{"compound": "AlN", "system": "W_Al center, charge +2, spin 1/2, about Cs symmetry, nucleus: Al with 4 N at 1.85 to 1.99 Å, 3.05 Å from the atom with the most spin, mean of 2 alike", "method": "HSE06", "²⁷Al quadrupolar coupling constant [MHz]": 12.1, "electric field gradient asymmetry parameter": 0.39, "spin-up minus spin-down electron count in the atom's Voronoi cell [electrons]": 0.003, "Ns↑ − Ns↓ in the atom's PAW sphere [electrons]": 0.001, "spin-up minus spin-down p occupation in the atom's PAW sphere [electrons]": 0.001}
{"compound": "alpha-Al2O3", "space_group": "R-3c", "system": "C on O's site next to Zr on Al's site, charge 0, spin 1/2, about C1 symmetry, nucleus: Al with 5 O at 1.83 to 2.07 Å and 1 C at 1.94 Å, 1.94 Å from the atom with the most spin", "method": "HSE06", "²⁷Al quadrupolar coupling constant [MHz]": -11.8, "electric field gradient asymmetry parameter": 0.40, "spin-up minus spin-down electron count in the atom's Voronoi cell [electrons]": 0.009, "Ns↑ − Ns↓ in the atom's PAW sphere [electrons]": -0.003, "spin-up minus spin-down p occupation in the atom's PAW sphere [electrons]": -0.001, "d contribution to the site's PAW-sphere spin magnetisation [electrons]": 0.004}